According to r2SCAN + SOC, holes in Rb2ZnH4 in Pnma has a thermopower S with 1e+18 carriers/cm³ at 600 K of 745 μV K⁻¹, a thermopower S with 1e+19 carriers/cm³ at 600 K of 546 μV K⁻¹, a thermopower S with 1e+20 carriers/cm³ at 600 K of 348 μV K⁻¹ and a thermopower S with 1e+21 carriers/cm³ at 600 K of 154 μV K⁻¹.
At the r2SCAN + SOC level, electrons in BaZnSiO4 in P63 shows a thermopower S with 1e+18 carriers/cm³ at 600 K of -488 μV K⁻¹, a thermopower S with 1e+19 carriers/cm³ at 600 K of -294 μV K⁻¹ and a thermopower S with 1e+20 carriers/cm³ at 600 K of -126 μV K⁻¹.
According to HSE06 + SOC, holes in the valence band of Sn3SeS2 in P-3m1, trigonal has a thermopower S with 1e+18 carriers/cm³ at 600 K of -22 μV K⁻¹, a thermopower S with 1e+19 carriers/cm³ at 600 K of 66 μV K⁻¹, a thermopower S with 1e+20 carriers/cm³ at 600 K of 128 μV K⁻¹ and a thermopower S with 1e+21 carriers/cm³ at 600 K of 65 μV K⁻¹.
According to r2SCAN + SOC, CB electrons in CuMg14AlO16 in Pmmm, orthorhombic has a thermopower S with 1e+18 carriers/cm³ at 600 K of -459 μV K⁻¹, a thermopower S with 1e+19 carriers/cm³ at 600 K of -265 μV K⁻¹ and a thermopower S with 1e+20 carriers/cm³ at 600 K of -100 μV K⁻¹.